Simulation summary

Compound; Case; Functional; Remark; d_min(Zn–O) [angstrom]; Longest Zn-O bond distance [angstrom]; d(Zn–I_ads) [angstrom]
hydroxylated wurtzite ZnO(0001) (5.6 bridging OH/nm²); "surface Zn atom (bonded to 3 O, and to I of the adsorbate; 1.4 Å below the adsorbate-free surface's top heavy atom) beside the adsorbed product of the step O-H* + SnI4 → O-SnI3* + HI, surface coverage 0.92 nm⁻²"; r2SCAN+rVV10; "the slab has an unscreened polarization field; the product may have lower forms"; 1.94; 1.95; 2.72